Simulation summary

r2SCAN+rVV10 run on a bilayer of MoSiGeN4 (N-Si-N-Mo-N-Ge-N from the bottom) with its upper layer shifted 5/12 of the cell's long diagonal from AbBcBbA AcCbCcA stacking, sites lettered from the bottom, anions in capitals, AbBcBbA BaAcAaB is at 1/3 (remark: not checked against measurements) finished: energy relative to AbBcBbA BaAcAaB stacking = 15.83 meV per unit cell, interlayer spacing between the facing atomic planes = 2.893 Å, electrostatic potential step (vacuum above minus below) = -1100.2 mV